Computed values

Compound & Space group & System & Theory & Defect formation enthalpy ΔH$_f$ [eV] \\
\hline
GeAl$_2$O$_4$ & #40 & neutral oxygen interstitial (O$_{\mathrm{i}}$), pure-element reservoirs, 42-atom supercell & r2SCAN & -1.28 \\